First-principles data

LiHg<sub>2</sub>AlSe<sub>4</sub> (I-42m, No. 121) / OFR2 / computed VBM–CBM gap 0.88 eV
YZrNO<sub>2</sub> (I2<sub>1</sub>2<sub>1</sub>2<sub>1</sub>, No. 24), 8 GPa / SCAN+rVV10 / computed VBM–CBM gap 2.74 eV
CaRuPb<sub>2</sub>O<sub>6</sub> (R-3, No. 148), +3% uniaxial strain parallel to [1-100] / DFT (PBEsol) / computed VBM–CBM gap 0.00 eV
AsFBr2 (Cm), in the AsFCl2 lattice / DD-RSH-CAM / computed VBM–CBM gap 4.13 eV
Ti<sub>3</sub>VO<sub>8</sub> (Immm, No. 71) / hybrid DFT (HSE06) / computed VBM–CBM gap 2.31 eV
Nb6ON5 (I4/mmm) / PBEsol+SOC / computed VBM–CBM gap 0.00 eV
Au4MnTe4 (I-42m) / hybrid DFT (HSE06) / computed VBM–CBM gap 0.00 eV
CoPt2In3 (P-3m1) / HSEsol / computed VBM–CBM gap 0.00 eV
C<sub>6</sub>H<sub>6</sub>O<sub>7</sub> (P2<sub>1</sub>2<sub>1</sub>2<sub>1</sub>, No. 19), 0.5 GPa / GW (G₀W₀@r2SCAN) / computed VBM–CBM gap 8.03 eV
C<sub>6</sub>H<sub>8</sub>O<sub>2</sub> (C2/c, No. 15), 2 GPa / PBEsol+D3 / computed VBM–CBM gap 2.40 eV
SbAlCl6 (C2/m) / r2SCAN50 / computed VBM–CBM gap 7.11 eV
TiCo<sub>3</sub> (I4/mmm, No. 139) / DFT (LDA) / computed VBM–CBM gap 0.00 eV
LaMn<sub>2</sub>GeSi (I4mm, No. 107), (001) in-plane biaxial strain of +1% / AM05 / computed VBM–CBM gap 0.00 eV
Ba2MgB2O6 (R-3m) / vdW-DF-cx / computed VBM–CBM gap 4.82 eV
C<sub>20</sub>H<sub>8</sub>S<sub>2</sub> (P2<sub>1</sub>/c, No. 14), 1.5 GPa / HSE06+D3(BJ) / computed VBM–CBM gap 2.43 eV
SiAs<sub>2</sub>O<sub>7</sub> (P6<sub>3</sub>/m, No. 176), with the lattice vectors of SiP<sub>2</sub>O<sub>7</sub> / hybrid DFT (HSE06) / computed VBM–CBM gap 5.95 eV